Relaxed structures from a DFT study of these cases:
- interstitial H in TiSi2 (Cmcm)
- interstitial H next to a vacancy of Ti in TiSi2 (Cmcm)
- off-center H on Si's site in TiSi2 (Cmcm)

They can include metastable forms and reference structures, such as a clean host or a free molecule. Learned potentials proposed many of the starting structures, and made any amorphous part.

A periodic cell (HSi144Ti71), relaxed in r2SCAN:
216
Lattice="-10.5825 0 -10.6963 10.5825 0 -10.6963 10.5825 -13.5139 0" pbc="T T T"
Si 1.745 -3.296 -20.477
Ti 7.058 -12.125 -18.717
Ti 10.583 -12.12 -18.717
Si 8.819 -10.133 -18.718
Si 7.056 -7.552 -18.718
Si 3.499 -7.514 -18.693
Ti 5.281 -5.361 -18.713
Si 3.515 -3.409 -18.703
Si -1.763 -0.807 -18.716
Si 1.762 -0.767 -18.72
Si 3.414 -5.87 -17.007
Si 1.761 -3.469 -16.971
Si 8.821 -12.735 -16.937
Si 12.345 -12.728 -16.928
Si 7.056 -10.14 -16.933
Si 10.583 -10.142 -16.934
Ti 5.304 -8.16 -16.942
Ti 8.823 -8.153 -16.936
Si 7.047 -5.976 -16.933
Si 5.294 -3.379 -16.935
Ti 0.006 -1.406 -16.94
Ti 3.52 -1.405 -16.938
Ti 3.527 -12.12 -15.154
Ti 7.057 -12.122 -15.153
Ti 10.582 -12.121 -15.152
Ti 14.109 -12.122 -15.153
Si 5.291 -10.128 -15.155
Si 8.82 -10.133 -15.151
Si 12.346 -10.131 -15.15
Si -0.009 -7.482 -15.188
Si 3.537 -7.481 -15.188
Si 7.055 -7.548 -15.151
Ti -1.757 -5.368 -15.159
Ti 5.285 -5.368 -15.158
Ti 8.818 -5.365 -15.154
Si -3.52 -3.376 -15.157
Si 7.051 -3.377 -15.154
Si -5.291 -0.785 -15.153
Si -1.76 -0.794 -15.153
Si 1.762 -0.807 -15.154
Si 5.288 -0.794 -15.154
Si 10.583 -7.547 -15.15
Ti 1.765 -5.353 -15.139
Si 0.005 -3.368 -15.149
Si 3.523 -3.368 -15.147
Si 5.291 -12.721 -13.371
Si 8.818 -12.727 -13.371
Si 12.345 -12.732 -13.374
Si 15.874 -12.727 -13.372
Si 3.526 -10.133 -13.379
Si 7.054 -10.141 -13.371
Si 10.583 -10.141 -13.366
Si 14.109 -10.142 -13.367
Ti 8.82 -8.152 -13.37
Ti 1.764 -8.139 -13.389
Ti 5.29 -8.149 -13.375
Ti 12.343 -8.147 -13.361
Si -0.007 -5.968 -13.367
Si 3.535 -5.968 -13.366
Si 7.052 -5.964 -13.372
Si 10.58 -5.975 -13.364
Si -1.761 -3.385 -13.373
Si 1.763 -3.374 -13.369
Si 5.288 -3.385 -13.373
Si 8.819 -3.385 -13.37
Ti -3.527 -1.395 -13.371
Ti -0.002 -1.391 -13.365
Ti 3.529 -1.39 -13.365
Ti 7.055 -1.396 -13.372
Ti 0 -12.116 -11.589
Ti 3.527 -12.116 -11.588
Ti 7.054 -12.121 -11.588
Ti 10.581 -12.124 -11.589
Ti 14.111 -12.125 -11.59
Ti 17.639 -12.123 -11.59
Si 1.764 -10.123 -11.595
Si 5.29 -10.13 -11.591
Si 8.818 -10.131 -11.587
Si 12.346 -10.133 -11.576
Si 15.877 -10.137 -11.589
Si 14.118 -7.554 -11.587
Si -3.525 -7.548 -11.592
Si 0.002 -7.548 -11.593
Si 3.525 -7.548 -11.592
Si 7.055 -7.547 -11.59
Si 10.573 -7.531 -11.574
Ti -5.292 -5.368 -11.591
Ti -1.766 -5.363 -11.584
Ti 1.764 -5.358 -11.593
Ti 5.292 -5.363 -11.583
Ti 8.818 -5.37 -11.588
Si -7.042 -3.35 -11.601
Si -3.53 -3.372 -11.585
Si -0.002 -3.371 -11.585
Si 3.528 -3.371 -11.585
Si 7.057 -3.374 -11.585
Si 10.58 -3.368 -11.586
Si -8.819 -0.777 -11.587
Si -5.291 -0.785 -11.589
Si -1.766 -0.787 -11.586
Si 1.763 -0.786 -11.584
Si 5.292 -0.787 -11.587
Si 8.816 -0.787 -11.59
Ti 12.368 -5.341 -11.545
Si 1.763 -12.71 -9.808
Si 5.292 -12.728 -9.802
Si 8.818 -12.724 -9.804
Si 12.346 -12.721 -9.805
Si 15.874 -12.725 -9.805
Si 19.401 -12.73 -9.802
Si 0.001 -10.14 -9.806
Si 3.526 -10.139 -9.806
Si 7.055 -10.139 -9.807
Si 10.579 -10.142 -9.799
Si 14.115 -10.147 -9.8
Si 17.64 -10.143 -9.807
Ti -1.76 -8.154 -9.805
Ti 1.764 -8.15 -9.806
Ti 5.288 -8.152 -9.805
Ti 8.811 -8.159 -9.796
Ti 12.347 -8.172 -9.82
Ti 15.893 -8.174 -9.797
Si -3.53 -5.977 -9.806
Si -0.001 -5.971 -9.807
Si 3.527 -5.971 -9.806
Si 7.059 -5.974 -9.806
Si 10.613 -5.965 -9.77
Si 14.138 -6.032 -9.778
H 12.743 -4.976 -9.771
Si -5.293 -3.388 -9.798
Si -1.766 -3.381 -9.803
Si 1.763 -3.382 -9.803
Si 5.292 -3.382 -9.804
Si 8.813 -3.382 -9.8
Ti -7.054 -1.393 -9.803
Ti -3.526 -1.392 -9.806
Ti 0 -1.394 -9.803
Ti 3.527 -1.393 -9.803
Ti 7.051 -1.391 -9.806
Ti 10.575 -1.382 -9.805
Ti 3.526 -12.12 -8.021
Ti 7.052 -12.123 -8.021
Ti 10.582 -12.127 -8.021
Ti 14.11 -12.128 -8.021
Si 1.764 -10.131 -8.022
Si 5.291 -10.133 -8.022
Si 8.817 -10.135 -8.021
Si 12.346 -10.129 -8.02
Si 15.877 -10.14 -8.019
Si 7.056 -7.551 -8.022
Si 0 -7.544 -8.021
Si 3.527 -7.544 -8.021
Si 10.612 -7.495 -8.009
Ti -1.77 -5.361 -8.021
Ti 1.764 -5.363 -8.022
Ti 5.297 -5.361 -8.022
Ti 8.83 -5.361 -8.021
Si -3.533 -3.371 -8.021
Si -0.002 -3.374 -8.021
Si 3.529 -3.374 -8.021
Si 7.06 -3.371 -8.022
Si 10.606 -3.432 -8.02
Si -5.294 -0.806 -8.02
Si -1.764 -0.786 -8.021
Si 1.763 -0.785 -8.021
Si 5.291 -0.786 -8.021
Si 10.693 -5.872 -6.308
Si 5.29 -12.734 -6.241
Si 8.819 -12.723 -6.239
Si 12.346 -12.72 -6.239
Si 15.874 -12.723 -6.239
Si 3.526 -10.141 -6.238
Si 7.055 -10.138 -6.238
Si 10.578 -10.136 -6.244
Si 14.115 -10.137 -6.243
Ti 1.763 -8.15 -6.237
Ti 5.288 -8.152 -6.24
Ti 8.809 -8.159 -6.248
Ti 12.344 -8.151 -6.225
Si 0 -5.97 -6.236
Si 3.528 -5.969 -6.238
Si 7.063 -5.974 -6.239
Si -1.765 -3.382 -6.239
Si 1.763 -3.383 -6.239
Si 5.293 -3.382 -6.24
Si 8.818 -3.381 -6.244
Ti -3.525 -1.392 -6.236
Ti 0 -1.394 -6.238
Ti 3.527 -1.393 -6.238
Ti 7.053 -1.392 -6.236
Ti 7.053 -12.122 -4.457
Ti 10.582 -12.12 -4.457
Si 5.291 -10.134 -4.457
Si 8.819 -10.128 -4.46
Si 12.346 -10.121 -4.469
Si 3.526 -7.545 -4.454
Si 7.057 -7.548 -4.458
Ti 5.293 -5.364 -4.46
Si 0 -3.373 -4.455
Si 3.528 -3.372 -4.457
Si -1.763 -0.786 -4.457
Si 1.763 -0.782 -4.456
Ti 1.766 -5.36 -4.446
Si 8.82 -12.722 -2.675
Si 12.346 -12.717 -2.676
Si 7.057 -10.142 -2.676
Si 10.584 -10.134 -2.682
Ti 5.295 -8.154 -2.676
Ti 8.821 -8.15 -2.679
Si 3.534 -5.973 -2.671
Si 7.059 -5.967 -2.677
Si 1.764 -3.372 -2.674
Si 5.295 -3.383 -2.677
Ti 0 -1.392 -2.673
Ti 3.528 -1.388 -2.676
Si 8.821 -10.131 -0.896

A periodic cell (HSi143Ti72), relaxed in r2SCAN:
216
Lattice="-10.5825 0 -10.6963 10.5825 0 -10.6963 10.5825 -13.5139 0" pbc="T T T"
Si 1.769 -3.339 -20.476
Ti 7.038 -12.118 -18.719
Ti 10.575 -12.133 -18.719
Si 5.287 -10.127 -18.719
Si 8.816 -10.139 -18.719
Si 3.529 -7.531 -18.719
Si 7.057 -7.544 -18.719
Ti 1.766 -5.367 -18.719
Ti 5.291 -5.358 -18.719
Si 0.018 -3.352 -18.719
Si 3.511 -3.314 -18.719
Si -1.821 -0.796 -18.719
H 0.608 -0.548 -18.719
Si 12.387 -12.942 -17.088
Si 1.769 -3.339 -16.961
Ti -0.026 -1.375 -16.973
Si 8.808 -12.727 -16.943
Si 10.595 -10.156 -16.945
Si 7.054 -10.14 -16.936
Ti 8.82 -8.154 -16.936
Ti 5.291 -8.148 -16.936
Si 3.527 -5.953 -16.935
Si 7.055 -5.967 -16.937
Si 5.291 -3.375 -16.936
Ti 3.561 -1.389 -16.893
Ti 7.053 -12.122 -15.154
Ti 10.603 -12.133 -15.183
Ti 14.101 -12.126 -15.161
Si 5.289 -10.131 -15.152
Si 8.825 -10.138 -15.159
Si 12.35 -10.142 -15.167
Si 0.002 -7.54 -15.154
Si 3.527 -7.538 -15.155
Si 7.057 -7.544 -15.154
Si 10.585 -7.55 -15.153
Ti -1.762 -5.362 -15.154
Ti 1.763 -5.359 -15.155
Ti 5.294 -5.364 -15.15
Ti 8.821 -5.363 -15.152
Si 0.006 -3.364 -15.169
Si 3.527 -3.369 -15.159
Si 7.057 -3.372 -15.152
Si -1.76 -0.798 -15.167
Si 1.759 -0.771 -15.18
Ti 3.524 -12.12 -15.15
Si 1.764 -10.129 -15.15
Si -5.299 -0.786 -15.149
Si 5.3 -0.799 -15.147
Si 5.288 -12.724 -13.364
Si 8.831 -12.728 -13.387
Si 12.345 -12.727 -13.379
Si 15.87 -12.724 -13.376
Si 0.005 -10.149 -13.358
Si 3.527 -10.146 -13.362
Si 7.058 -10.141 -13.373
Si 10.587 -10.149 -13.383
Si 14.11 -10.146 -13.378
Ti 1.764 -8.153 -13.37
Ti 5.293 -8.151 -13.372
Ti 8.822 -8.153 -13.372
Ti 12.347 -8.153 -13.371
Si 0.002 -5.969 -13.37
Si 3.526 -5.969 -13.369
Si 7.057 -5.969 -13.37
Si 10.585 -5.969 -13.371
Si -1.76 -3.382 -13.376
Si 1.764 -3.382 -13.377
Si 5.29 -3.382 -13.371
Si 8.822 -3.382 -13.365
Ti -3.524 -1.393 -13.377
Ti 0.005 -1.394 -13.38
Ti 3.522 -1.393 -13.374
Ti 7.059 -1.393 -13.364
Ti 0.02 -12.133 -11.557
Ti 3.519 -12.126 -11.58
Ti 7.064 -12.12 -11.595
Ti 10.585 -12.12 -11.592
Ti 14.106 -12.12 -11.591
Ti 17.635 -12.122 -11.587
Si -1.757 -10.138 -11.581
Si 1.767 -10.142 -11.574
Si 5.292 -10.135 -11.586
Si 8.824 -10.131 -11.592
Si 12.346 -10.129 -11.591
Si 15.872 -10.131 -11.589
Si 3.528 -7.551 -11.589
Si -3.526 -7.544 -11.587
Si 0.002 -7.55 -11.587
Si 7.058 -7.546 -11.589
Si 10.585 -7.54 -11.587
Si 14.109 -7.538 -11.586
Ti -5.289 -5.364 -11.59
Ti -1.762 -5.363 -11.588
Ti 1.764 -5.364 -11.588
Ti 5.291 -5.364 -11.588
Ti 8.821 -5.362 -11.587
Ti 12.346 -5.359 -11.586
Si -7.055 -3.369 -11.582
Si -3.526 -3.372 -11.589
Si 0.001 -3.372 -11.593
Si 3.525 -3.373 -11.592
Si 7.054 -3.374 -11.587
Si 10.588 -3.364 -11.572
Si -8.823 -0.771 -11.561
Si -5.282 -0.799 -11.594
Si -1.76 -0.784 -11.594
Si 1.761 -0.783 -11.591
Si 5.284 -0.786 -11.592
Si 8.822 -0.798 -11.574
Si 5.302 -12.727 -9.813
Si 8.823 -12.726 -9.807
Si 12.344 -12.726 -9.806
Si 15.864 -12.725 -9.807
Si 19.391 -12.727 -9.798
Si 0.012 -10.156 -9.796
Si 3.525 -10.151 -9.802
Si 7.058 -10.141 -9.806
Si 10.584 -10.138 -9.807
Si 14.109 -10.138 -9.807
Si 17.636 -10.14 -9.805
Ti -1.762 -8.154 -9.805
Ti 1.765 -8.146 -9.805
Ti 5.295 -8.149 -9.808
Ti 8.821 -8.149 -9.806
Ti 12.347 -8.149 -9.804
Ti 15.873 -8.148 -9.805
Si -3.528 -5.967 -9.804
Si 0 -5.974 -9.805
Si 3.528 -5.976 -9.804
Si 7.057 -5.969 -9.805
Si 10.585 -5.958 -9.804
Si 14.109 -5.953 -9.806
Si -5.291 -3.375 -9.805
Si -1.764 -3.382 -9.806
Si 1.762 -3.385 -9.806
Si 5.287 -3.385 -9.806
Si 8.82 -3.377 -9.802
Ti -7.022 -1.389 -9.848
Ti -3.526 -1.392 -9.801
Ti -0.001 -1.394 -9.807
Ti 3.522 -1.395 -9.808
Ti 7.035 -1.394 -9.811
Ti 10.557 -1.375 -9.767
Si 1.804 -12.942 -9.653
Ti 3.564 -12.102 -8.022
Ti 7.059 -12.119 -8.022
Ti 10.582 -12.118 -8.022
Ti 14.106 -12.118 -8.022
Si 1.769 -10.147 -8.022
Si 5.297 -10.128 -8.022
Si 8.822 -10.128 -8.022
Si 12.346 -10.126 -8.022
Si 0.002 -7.554 -8.022
Si 3.53 -7.557 -8.022
Si 7.056 -7.545 -8.022
Si 10.583 -7.536 -8.022
Ti -1.763 -5.365 -8.022
Ti 1.764 -5.364 -8.022
Ti 5.291 -5.365 -8.022
Ti 8.818 -5.36 -8.022
Si -3.527 -3.373 -8.022
Si -0.001 -3.374 -8.022
Si 3.526 -3.375 -8.022
Si 7.051 -3.372 -8.022
Si -5.335 -0.781 -8.022
Si -1.764 -0.784 -8.022
Si 1.76 -0.786 -8.022
Si 5.278 -0.784 -8.022
Si 5.302 -12.727 -6.232
Si 8.823 -12.726 -6.237
Si 12.344 -12.726 -6.239
Si 15.864 -12.725 -6.237
Si 3.525 -10.151 -6.243
Si 7.058 -10.141 -6.238
Si 10.584 -10.138 -6.238
Si 14.109 -10.138 -6.238
Ti 1.765 -8.146 -6.24
Ti 5.295 -8.149 -6.236
Ti 8.821 -8.149 -6.239
Ti 12.347 -8.149 -6.24
Si 0 -5.974 -6.24
Si 3.528 -5.976 -6.24
Si 7.057 -5.969 -6.239
Si 10.585 -5.958 -6.24
Si -1.764 -3.382 -6.238
Si 1.762 -3.385 -6.238
Si 5.287 -3.385 -6.238
Si 8.82 -3.377 -6.243
Ti -3.526 -1.392 -6.243
Ti -0.001 -1.394 -6.237
Ti 3.522 -1.395 -6.237
Ti 7.035 -1.394 -6.234
Ti 10.585 -12.12 -4.452
Si 5.292 -10.135 -4.458
Si 8.824 -10.131 -4.452
Si 3.528 -7.551 -4.455
Si 7.058 -7.546 -4.456
Ti 1.764 -5.364 -4.457
Ti 5.291 -5.364 -4.457
Si 0.001 -3.372 -4.451
Si 3.525 -3.373 -4.453
Si 7.054 -3.374 -4.457
Si -1.76 -0.784 -4.451
Si 1.761 -0.783 -4.453
Ti 7.064 -12.12 -4.449
Si 8.831 -12.728 -2.658
Si 12.345 -12.727 -2.665
Si 7.058 -10.141 -2.672
Ti 5.293 -8.151 -2.673
Ti 8.822 -8.153 -2.672
Si 3.526 -5.969 -2.675
Si 7.057 -5.969 -2.674
Si 1.764 -3.382 -2.668
Si 5.29 -3.382 -2.674
Ti 0.005 -1.394 -2.664
Ti 3.522 -1.393 -2.67

A periodic cell (HSi143Ti72), relaxed in r2SCAN:
216
Lattice="-10.5825 0 -10.6963 10.5825 0 -10.6963 10.5825 -13.5139 0" pbc="T T T"
H 1.764 -0.995 -19.685
Ti 7.053 -12.12 -18.718
Ti 10.538 -12.087 -18.716
Si 5.29 -10.13 -18.718
Si 8.815 -10.126 -18.717
Si 3.527 -7.535 -18.718
Si 7.053 -7.543 -18.719
Ti 1.764 -5.37 -18.717
Ti 5.286 -5.359 -18.719
Si 0.021 -3.334 -18.714
Si 3.506 -3.334 -18.714
Si -1.714 -0.781 -18.717
Si 12.346 -12.994 -17.14
Si 8.81 -12.729 -16.926
Si 7.053 -10.14 -16.934
Si 10.588 -10.146 -16.938
Ti 5.289 -8.149 -16.935
Ti 8.815 -8.147 -16.932
Si 3.525 -5.957 -16.934
Si 7.051 -5.967 -16.936
Si -1.76 -3.376 -16.935
Si 5.288 -3.376 -16.935
Si 1.764 -3.338 -16.949
Ti -0.029 -1.393 -16.898
Ti 3.556 -1.393 -16.898
Ti 3.526 -12.119 -15.152
Ti 10.597 -12.129 -15.173
Ti 14.095 -12.129 -15.173
Si 1.764 -10.129 -15.151
Si 5.288 -10.13 -15.15
Si 8.821 -10.138 -15.155
Si 12.346 -10.144 -15.169
Si 10.582 -7.552 -15.154
Si 0.002 -7.539 -15.152
Si 3.526 -7.539 -15.152
Si 7.053 -7.544 -15.152
Ti 1.764 -5.363 -15.15
Ti 8.817 -5.363 -15.155
Si -3.526 -3.372 -15.154
Si 0.001 -3.368 -15.155
Si 3.526 -3.368 -15.155
Si 7.054 -3.372 -15.154
Si -5.291 -0.785 -15.154
Si 1.764 -0.755 -15.172
Ti 7.047 -12.119 -15.147
Ti -1.764 -5.364 -15.149
Ti 5.292 -5.364 -15.149
Si -1.77 -0.801 -15.148
Si 5.297 -0.801 -15.148
Si 5.28 -12.726 -13.362
Si 8.825 -12.725 -13.378
Si 12.346 -12.721 -13.373
Si 15.867 -12.725 -13.378
Si 0.004 -10.147 -13.36
Si 3.524 -10.147 -13.36
Si 7.054 -10.141 -13.369
Si 10.584 -10.149 -13.38
Si 14.108 -10.149 -13.38
Ti 1.764 -8.156 -13.368
Ti 5.29 -8.153 -13.368
Ti 8.819 -8.153 -13.37
Ti 12.346 -8.156 -13.372
Si 0.001 -5.967 -13.368
Si 3.526 -5.967 -13.368
Si 7.055 -5.969 -13.37
Si 10.581 -5.972 -13.375
Si -1.764 -3.382 -13.369
Si 1.764 -3.381 -13.372
Si 5.291 -3.382 -13.369
Si 8.82 -3.385 -13.372
Ti -3.532 -1.394 -13.367
Ti 0.003 -1.393 -13.37
Ti 3.524 -1.393 -13.37
Ti 7.06 -1.394 -13.367
Ti 0.017 -12.134 -11.561
Ti 3.511 -12.134 -11.561
Ti 7.058 -12.121 -11.59
Ti 10.583 -12.121 -11.59
Ti 14.109 -12.121 -11.59
Ti 17.635 -12.121 -11.59
Si -1.759 -10.138 -11.583
Si 1.764 -10.14 -11.57
Si 5.287 -10.138 -11.583
Si 8.821 -10.132 -11.59
Si 12.346 -10.131 -11.591
Si 15.872 -10.132 -11.59
Si -3.529 -7.544 -11.588
Si 0 -7.546 -11.587
Si 3.527 -7.546 -11.587
Si 7.056 -7.544 -11.588
Si 10.583 -7.544 -11.589
Si 14.109 -7.544 -11.589
Ti -5.292 -5.365 -11.59
Ti -1.765 -5.362 -11.585
Ti 1.764 -5.362 -11.585
Ti 5.292 -5.362 -11.585
Ti 8.819 -5.365 -11.59
Ti 12.346 -5.371 -11.597
Si -3.531 -3.373 -11.586
Si 0 -3.372 -11.589
Si 3.527 -3.372 -11.589
Si 7.058 -3.373 -11.586
Si 10.585 -3.373 -11.587
Si -8.819 -0.764 -11.609
Si -5.3 -0.793 -11.586
Si -1.767 -0.785 -11.587
Si 1.764 -0.784 -11.588
Si 5.295 -0.785 -11.587
Si 8.828 -0.793 -11.586
Si 5.296 -12.723 -9.808
Si 8.819 -12.726 -9.805
Si 12.346 -12.726 -9.804
Si 15.874 -12.726 -9.805
Si 19.396 -12.723 -9.808
Si 0.006 -10.142 -9.797
Si 3.521 -10.142 -9.797
Si 7.056 -10.14 -9.805
Si 10.583 -10.14 -9.806
Si 14.109 -10.14 -9.806
Si 17.637 -10.14 -9.805
Ti 8.821 -8.15 -9.805
Ti 12.346 -8.15 -9.805
Ti 15.872 -8.15 -9.805
Ti -1.767 -8.147 -9.808
Ti 1.764 -8.138 -9.806
Ti 5.294 -8.147 -9.808
Si -3.531 -5.967 -9.804
Si -0.001 -5.972 -9.803
Si 3.529 -5.972 -9.803
Si 7.059 -5.967 -9.804
Si 10.586 -5.962 -9.807
Si 14.107 -5.962 -9.807
Si -5.3 -3.379 -9.801
Si -1.768 -3.38 -9.804
Si 1.764 -3.382 -9.805
Si 5.295 -3.38 -9.804
Si 8.827 -3.379 -9.801
Si 12.346 -3.395 -9.804
Ti -7.07 -1.4 -9.828
Ti -3.539 -1.392 -9.798
Ti -0.001 -1.393 -9.806
Ti 3.529 -1.393 -9.806
Ti 7.067 -1.392 -9.798
Ti 10.598 -1.4 -9.828
Si 1.764 -12.909 -9.629
Ti 3.572 -12.087 -8.02
Ti 7.057 -12.12 -8.022
Ti 10.582 -12.12 -8.022
Ti 14.11 -12.12 -8.022
Si 1.764 -10.14 -8.018
Si 5.295 -10.126 -8.021
Si 8.82 -10.13 -8.021
Si 12.346 -10.129 -8.022
Si -0.001 -7.555 -8.022
Si 3.529 -7.555 -8.022
Si 7.057 -7.543 -8.022
Si 10.583 -7.535 -8.021
Ti -1.766 -5.364 -8.023
Ti 1.764 -5.363 -8.023
Ti 5.293 -5.364 -8.023
Ti 8.824 -5.359 -8.023
Si -3.532 -3.374 -8.022
Si -0.002 -3.374 -8.023
Si 3.529 -3.374 -8.023
Si 7.06 -3.374 -8.022
Si -5.341 -0.781 -8.021
Si -1.767 -0.787 -8.022
Si 1.764 -0.789 -8.023
Si 5.295 -0.787 -8.022
Si 5.3 -12.729 -6.23
Si 8.82 -12.726 -6.24
Si 12.346 -12.725 -6.242
Si 15.872 -12.726 -6.24
Si 3.522 -10.146 -6.242
Si 7.057 -10.14 -6.238
Si 10.583 -10.139 -6.239
Si 14.109 -10.139 -6.239
Ti 12.346 -8.15 -6.239
Ti 1.764 -8.139 -6.239
Ti 5.295 -8.147 -6.236
Ti 8.821 -8.149 -6.239
Si -0.002 -5.975 -6.241
Si 3.529 -5.975 -6.241
Si 7.059 -5.967 -6.24
Si 10.585 -5.957 -6.237
Si -1.766 -3.382 -6.241
Si 1.764 -3.384 -6.241
Si 5.294 -3.382 -6.241
Ti -3.531 -1.393 -6.246
Ti -0.001 -1.394 -6.24
Ti 3.529 -1.394 -6.24
Ti 7.058 -1.393 -6.246
Ti 7.063 -12.119 -4.451
Ti 10.584 -12.119 -4.455
Si 5.289 -10.138 -4.459
Si 8.822 -10.13 -4.454
Si 3.528 -7.552 -4.457
Si 7.057 -7.544 -4.455
Ti 1.764 -5.365 -4.46
Ti 5.293 -5.363 -4.459
Si 0 -3.376 -4.459
Si 3.528 -3.376 -4.459
Si -1.764 -0.785 -4.458
Si 1.764 -0.785 -4.459
Si 8.83 -12.726 -2.666
Si 12.346 -12.712 -2.676
Si 7.056 -10.141 -2.673
Ti 5.291 -8.153 -2.674
Ti 8.82 -8.153 -2.672
Si 3.529 -5.972 -2.678
Si 7.055 -5.969 -2.673
Si 1.764 -3.385 -2.678
Si 5.29 -3.385 -2.676
Ti 0 -1.396 -2.681
Ti 3.527 -1.396 -2.681
Si 3.525 -3.373 -0.891
